DFT results

- MoPd<sub>4</sub>Ni<sub>3</sub> (I4/mmm), P = 6 GPa: vdW-DF2 net moment 0.04 μB/atom
- CsMnC3N3 (Fm-3m), -2.25% uniaxial strain along [111], other dimensions held: r2SCAN net moment 0.12 μB/atom
- Cr<sub>2</sub>Ru<sub>3</sub>Rh<sub>3</sub>Zn<sub>4</sub> (Pmmm): r2SCAN (remark: doubtful) net moment 0.37 μB/atom
- FeCo<sub>5</sub>Pd (R3m), -0.8% [11-20] uniaxial strain: PBEsol net moment 1.58 μB/atom